DFT results

Crystal  Space group  System  Method  Remark  Total magnetic moment per atom [μB/atom]
NiCo₃B₂  Fmm2  (110) surface, slab thickness = 5.4 Å  GGA-PBE  -  0.59
orthorhombic chromium monoboride  -  (001) surface, slab thickness = 4.3 Å  LDA  -  0.34
MoBaS₃  P6₃/mmc  -  GGA-PBEsol  -  0.25
vanadium trichloride  -  free-standing 2D crystal  HSE06  -  0.50
VNb₂TaO₈  P1̄  -  GGA-PBEsol  -  0.27
MnCs₂H₃F₃  Fmm2  -  GGA-PBEsol  -  0.33
MnRbTe₂  I4̄m2  -  AM05  -  1.00
Co2CuAl  C2/c  (001) surface, 6.2 Å film  r²SCAN  -  0.79
NiCoBaAs₂  I4̄m2  (100) surface, slab thickness = 4.0 Å  GGA-PBEsol  -  0.15
MnLi₅NaCl₈  Immm  -  GGA-PBE  -  0.33
VCrO₃  R3c  -  r²SCAN  not the ground state  1.00
CoRhFe₂  Fm3̄m  (110) surface, slab thickness = 4.1 Å  GGA-PBEsol  -  2.18
Co₂MnSi  -  thin film exposing the (110) face, roughly 8 Å in thickness, outermost Co sites occupied by Fe  r²SCAN  -  1.56
D019 MoCo3  P63/mmc  (10-10) surface, 8.8 Å film  r²SCAN+rVV10  doubtful  0.65
HfTiCrN₃  Imm2  -  GGA-PBEsol  -  0.33
MoFe  Cmme  (010) surface, 6.3 Å film  GGA-PBEsol  -  1.03
oP10-iron tetraboride  -  (010) surface, slab thickness = 5.3 Å  r²SCAN  -  0.21
CrTaN₂  P3m1  -  optB86b-vdW  -  0.35
Mn6MgInC2  Fm-3m  -  LDA  -  0.92
Co5Os  R32  -  GGA-PBEsol  -  0.83
PdNiPt₂Fe₄B₄  Amm2  -  GGA-PBE  -  0.73
FePt  R-3m  (11-20) surface, 8.1 Å film  GGA-PBEsol  -  1.66
Mo₃TiC₄  P6̄m2  -  r²SCAN  -  0.13
NiCo₄Fe₂  -  thin film exposing the (100) face, thickness ≈ 10 Å, indices referred to the ordered cell, Ir substituted for the outermost Co  GGA-PBEsol  -  1.56